Simulation summary

formula; symmetry; system; functional; remark; result; experimental value
orthorhombic rhodium germanide; -; (100)-oriented surface, t_film = 11.3 Å; PBEsol; -; average DOS within approximately ±0.2 eV of the Fermi level 0.599 states/eV per atom; -
Ag; Fm-3m; neutral N interstitial, 27-atom cell, from the pure elements; PBEsol; doubtful; energy of formation 3.1 eV; -
InAl2P2As; Imm2; -; HSE06@PBE; -; computed energy band gap 1.9 eV; -
Cs2Mg2Br3I3; P-6m2; neutral Cs vacancy (site 2 of 2), 30-atom cell; PBEsol; doubtful: the moment doesn't fit the electron count, so bands are partly filled on this k-mesh; "computed maximum bandgap in the neighbourhood of the Fermi energy 3.562 eV; computed electronic gap between occupied and empty levels 0.000 eV"; -
KI; -; (001) film, about 11 Å thick, with Cs for the outermost K; HSE06@PBE; -; computed energy band gap 4.7 eV; -
AuTlI4; P21/c; -; TPSS; doubtful: it includes the strain energy of another functional's geometry; E_f -0.3 eV atom⁻¹; -
SrScSi4; I-4m2; (100)-oriented surface, t_film = 8.4 Å; r2SCAN; doubtful; average DOS within approximately ±0.2 eV of the Fermi level 0.354 states/eV per atom; -
TbYAl8; Imm2; -; PET-OMat-S (machine-learned potential); -; mean atomic volume 19 Å³ per atom; -
zirconium diarsenide; Pnma; -; LDA; -; average DOS within approximately ±0.4 eV of the Fermi level 0.189 states/eV per atom; -
WPBr; R3m; -; r2SCAN; doubtful: so small a gap may close between the k-points; computed energy band gap 0.0 eV; -
InGaTe2; -; Zn substituting for Ga in a sheet, 1 in 9; MACE-MPA-0 (machine-learned potential); -; substitutional energy 0.3 eV; -
wurtzite copper iodide; P63mc; Cd_Cu center, site fraction 1/18; LAK; -; max. atomic spin moment ms 0.283 μB; -
AlScInN3; P3m1; -; PBEsol; -; "computed maximum bandgap in the neighbourhood of the Fermi energy 1.605 eV; computed electronic gap between occupied and empty levels 1.605 eV"; -
HfTiSi2Ge2; P2; -; PBEsol; -; mean atomic volume 16 Å³ per atom; -
SrHfSe6; -; sheet; PBE; doubtful; average DOS within approximately ±0.4 eV of the Fermi level 0.376 states/eV per atom; -
cubic potassium antimonide; -; (110)-oriented surface, t_film = 8.7 Å; optB88-vdW; -; E_vac − E_CBM 2.0 eV; K3Sb (cubic, Fm-3m): electron affinity = 0.9 eV (p-type)
Hf2CoCu; P4/mmm; Vac_Cu^× center, pure-element reservoirs, 32-atom supercell; PET-OMat-S (machine-learned potential); -; energy of formation 0.9 eV; -
Hf5NbC6; P-3m1; Ta substituting for Nb, 1 in 4; PBEsol; -; average DOS within approximately ±0.4 eV of the Fermi level 0.208 states/eV per atom; -
AlCu2GaO4; P-3m1; Hg_Ga center, site fraction 1/4; PBEsol; -; "total spin magnetic moment of the cell 0.932 μB; max. atomic spin moment ms 0.114 μB"; -
bismuth oxytelluride; I4/mmm; (101)-oriented surface, t_film = 11.4 Å; r²SCAN+D4; -; VBM depth below vacuum 4.1 eV; -
ZnGeAs2; R3m; neutral As-on-Ge antisite, 28-atom cell; PBE; -; average DOS within approximately ±0.4 eV of the Fermi level 0.193 states/eV per atom; -
CdO; Fm-3m; (001) surface, 18.8 Å film; r2SCAN; -; computed energy band gap 0.2 eV; bulk CdO (Fm-3m): optical gap = 2.5 eV
MoCoSi; Pnma; (100)-oriented surface, t_film = 12.1 Å; PBE; -; surface energy γ 3.1 J/m²; -
delafossite PdCoO2; -; (11-20)-oriented surface, t_film = 8.6 Å; PBEsol; doubtful: it includes the strain energy of another functional's geometry; surface energy γ 1.8 J/m²; -
AuGaAl; R-3m; -; PBE; -; average DOS within approximately ±0.4 eV of the Fermi level 0.277 states/eV per atom; -
YScIn2N4; Pmm2; -; PBEsol; doubtful; directional harmonic mean hole mass ⟨1/mh*⟩⁻¹ 0.678 mₑ; -
zinc-blende beryllium telluride; -; (110)-oriented surface, t_film = 11.9 Å; PBEsol; -; surface energy γ 0.5 J/m²; -
HfZrN2; Pmma; -; MACE-MPA-0 (machine-learned potential); -; incompressibility 250 GPa; -
Ge3Si3N8; C2; Al_Si center (site 2 of 2), site fraction 1/6; LDA; -; "total spin magnetic moment of the cell 0.965 μB; max. atomic spin moment ms 0.063 μB"; -
MoIr3; Pm-3m; -; PBEsol; -; "a-axis length 3.850 Å; density 19.58 g cm⁻³; mean distance to the closest neighbouring atom 2.722 Å; shortest interatomic distance 2.722 Å"; -
RuNiSi4; P4/mmm; Ag_Ru center, site fraction 1/4; PBE; -; "a-axis length 3.930 Å; lattice parameter c 5.664 Å; average distance from the impurity site to the 8 nearest atoms 2.587 Å; relative change in mean atomic volume 2.160 %"; -
Sn2Si2CGe3; Pm; -; RPBE; -; E_f 0.3 eV atom⁻¹; -